With PET-OMat-S (machine-learned potential), we obtain for HfSnTeSSe2 in P1 an energy of mixing from HfSnS2Se2 and HfSnTe2Se2 in the C2 structure of 3.124 meV/atom.